r²SCAN+rVV10 gives La4Sb2O [P21/m] a partial DOS of La 5d states at E_F per eV and La atom of 0.83, a partial DOS of La 4f states at E_F per eV and La atom of 0.087, a partial DOS of Sb 5s states at E_F per eV and Sb atom of 0.007, a partial DOS of Sb 5p states at E_F per eV and Sb atom of 0.083 and a partial DOS of O 2p states at E_F per eV and O atom of 0.048.